Simulation summary

We ran PBE+D3 on a Sb_{Se} center in CdZnSSe (P3m1) (biaxially strained by -1.5% in the ordered crystal's own (0001) plane, 1 out of 9) and found that its calculated gap between filled and empty levels is 0.000 eV.